Computed values

According to DFT-PBEsol, Ce2Mn3FeGe4 (space group C222) has an average distance between Mn and its 4 nearest neighbours of 2.391 Å.